formula; system; functional; remark; ²⁵Mg isotropic hyperfine coupling constant [MHz]; ²⁵Mg axial hyperfine parameter b (A∥ = a + 2b) [MHz]
rock-salt MgO; N_O-N_O associate, charge -1, spin 1/2, about D2h symmetry, nucleus: Mg with 1 N at 2.09 Å and 5 O at 2.12 to 2.14 Å, 2.09 Å from the atom with the most spin, mean of 4 alike; r2SCAN on HSE06 geometries; the isotropic part lacks core polarization; 2.13; -0.10